DFT results

## Mg2SnGeO6 (R3)
PBEsol results
lattice constant a: 5.132 Å
lattice constant c: 13.64 Å

## Ti$_{7}$PtSi$_{8}$ (No. 6), Ga at the Si position (site 1 of 8), 1 in 16
PBE results
lattice constant a: 6.492 Å
lattice constant b: 3.705 Å
lattice constant c: 9.977 Å
mean distance from the doped site to its 9 nearest neighbours: 2.650 Å
change in volume per atom: 0.629 %

## Y$_{2}$Sc$_{2}$InN$_{5}$ (No. 139)
PBE results
lattice constant a: 3.346 Å
lattice constant c: 23.62 Å
density: 5.684 g/cm³
mean distance to the nearest neighbour: 2.272 Å
shortest distance between two atoms: 2.164 Å

## In$_{3}$BiAlSb$_{3}$ (No. 160)
PBE results
lattice constant a: 4.655 Å
lattice constant c: 45.67 Å

## Ga$_{2}$AlN$_{2}$P (No. 8)
PBEsol results
lattice constant a: 17.65 Å
lattice constant b: 3.377 Å
lattice constant c: 5.574 Å

## HfTi$_{4}$S$_{5}$Se$_{5}$ (No. 156)
r2SCAN+D3(BJ) results
lattice constant a: 3.518 Å
lattice constant c: 29.47 Å

## bcc elemental iron (No. 229)
PBE results
lattice constant a: 2.831 Å
density: 8.175 g/cm³
mean distance to the nearest neighbour: 2.452 Å
shortest distance between two atoms: 2.452 Å
observed: a = 2.866 Å (α, cI2, 298 K), density 7.87 g/cm³ (α, bcc, 298 K)

## BaSrTiZrO$_{6}$ (No. 216), N at the O position, 16.7% N
PBEsol results
lattice constant a: 8.152 Å
mean distance from the doped site to its 2 nearest neighbours: 2.085 Å
change in volume per atom: 2.016 %